Computed values

- gas-phase reaction ZrI3 → ZrI2 + I: r2SCAN-D4//PBE0-D3(BJ) (remark: not checked against measurements; a ground state's spin is unsure) bond dissociation enthalpy, ΔH_298 358.3 kJ/mol
- the gas-phase reaction SiHMe3 → SiHMe2 + Me: r2SCAN-D4//PBE0-D3(BJ) bond dissociation enthalpy, ΔH_298 352.7 kJ/mol
- gas-phase reaction Co(SiCl3)(CO)4 → Co(SiCl3)(CO)3 + CO: CCSD(T)//PBE0-D3(BJ) (remark: a ground state's spin is unsure; a large T1 diagnostic) bond dissociation enthalpy, ΔH_298 149.4 kJ/mol
- gas-phase reaction Si(NMe2)3 → Si(NMe2)2 + NMe2: ωB97M-V//PBE0-D3(BJ) (remark: not checked against measurements) bond dissociation enthalpy, ΔH_298 182.8 kJ/mol, reaction Gibbs free energy at 298 K and 1 bar 134 kJ/mol, reaction Gibbs free energy at 500 K and 1 bar 99 kJ/mol, reaction Gibbs free energy at 700 K and 1 bar 64 kJ/mol
- gas-phase reaction ReBr5 → ReBr4 + Br: PBE0-D3(BJ) (remark: a ground state's spin is unsure) bond dissociation enthalpy, ΔH_298 201.0 kJ/mol, entropy change of the reaction at 298 K and 1 bar 147 J/(mol K)
- gas-phase reaction SbMe2(NHtBu) → SbMe2 + NHtBu: ωB97M-V//PBE0-D3(BJ) (remark: not checked against measurements) bond dissociation enthalpy, ΔH_298 249.7 kJ/mol, reaction Gibbs free energy at 298 K and 1 bar 194 kJ/mol, reaction Gibbs free energy at 500 K and 1 bar 155 kJ/mol, reaction Gibbs free energy at 700 K and 1 bar 116 kJ/mol
- gas-phase reaction Fe(allyl)2 → Fe(allyl) + allyl: ωB97M(2)//PBE0-D3(BJ) (remark: not checked against measurements; far from the other functionals; a ground state's spin is unsure) bond dissociation enthalpy, ΔH_298 384.4 kJ/mol
- gas-phase reaction Pt(dmp)2 → Pt(dmp) + dmp, dmp: 3-dimethylaminopropyl: r2SCAN-D4//PBE0-D3(BJ) (remark: not checked against measurements) bond dissociation enthalpy, ΔH_298 396.3 kJ/mol